Calculations on a thin film exposing the (110) face of Ta3Cr (about 9 Å thick) with r2SCAN yield a vacuum work function of 4.73 eV. With r²SCAN+rVV10, we obtain for the (001) surface of Co4CuSe8 (F-43m) (14.6 Å film) a vacuum work function of 5.53 eV. With HSE06, we obtain for a thin film exposing the (100) face of Hf3Al2 (about 11 Å thick, with Sn for the outermost Al) a vacuum work function of 3.97 eV. Calculations on Ba4InO(001) surface (I41/a) (4.5 Å film) with r²SCAN+rVV10 yield a vacuum work function of 2.20 eV. With HSE06, we obtain for Ca5Pt2(001) surface (C2/c) (7.5 Å film) a vacuum work function of 2.81 eV. Calculations on Y5SnSe4(100) surface (I4/m) (4.6 Å film) with r2SCAN yield a vacuum work function of 2.83 eV. Calculations on Ag2Cu3(101) surface (P4/mmm) (8.3 Å film) with r2SCAN yield a vacuum work function of 4.30 eV. Calculations on RuPt2Ni2Al5(110) surface (P4mm) (4.2 Å film) with r²SCAN+rVV10 yield a vacuum work function of 4.95 eV.